Simulation summary

compound, symmetry, method, net spin moment [μ_B/atom]
orthorhombic VNaCs₂O₄, Cmc2₁, DFT (PBE), 0.0
orthorhombic Pd₂Cu₅O₈, Immm, r2SCAN meta-GGA, 0.1